Simulation summary

r²SCAN predicts that the V_F× defect in CoS₂O₆F₂ in P3̄ (33-atom host supercell, chemical potentials taken from the elemental phases) (remark: doubtful: it includes the strain energy of another functional's geometry) has a defect formation energy of 3.9 eV.
r2SCAN+D4 gives Na₂TlAs (010) in P2₁/m (t_film = 6.8 Å) a surface energy of 0.4 J/m2.
HSE12+SOC predicts that a (100) thin film of SrMgAg (ca. 9 Å thick, in the ordered crystal's own setting) has a calculated band gap of 0.0 eV.
r²SCAN predicts that La₂Ni₂Ga (010) in C2/c (t_film = 11.0 Å) has a surface energy of 1.1 J/m2.
HISS gives a two-dimensional crystal of HfVS₂Se₂ in C2/m (1 ML) a calculated band gap of 0.0 eV.
r²SCAN predicts that BaPbHfZrO₆ in Cm has an energy of formation of -3.3 eV/atom.
LDA predicts that the Oᵢ× defect in PtNi₅Al₆ in Pmmm (24-atom host supercell, chemical potentials taken from the elemental phases) (remark: doubtful: it includes the strain energy of another functional's geometry) has a defect formation energy of -2.3 eV.
r²SCAN gives LaNi₂SbN (100) in Cmcm (t_film = 5.6 Å) a mean distance to the nearest neighbour of 2.122 Å, a distance between the film's outermost nuclei of 4.304 Å and a shortest distance between two atoms of 1.743 Å.
MACE-MPA-0 (machine-learned potential) predicts that CsRbC₂O₂ in Cmcm has a volume of 21 Å³/atom.
r²SCAN predicts that V₃W₆Cr₂ (110) in C2/m (t_film = 8.5 Å) has a mean distance to the nearest neighbour of 2.521 Å, a distance between the film's outermost nuclei of 7.419 Å and a shortest distance between two atoms of 2.372 Å.
HSE predicts that Na₅BrI₄ in I4/mmm has a volume of 33 Å³/atom.
MS0 predicts that the Hf_W defect in TiWCo₃Al₃ in P4̄m2 (1 out of 4) has a density of states within about 0.4 eV of the Fermi level of 0.500 states/eV per atom, a spin polarisation near the Fermi level of -3.56 %, a net spin moment of the cell of 24.16 μB and a largest spin moment on one atom of 1.826 μB.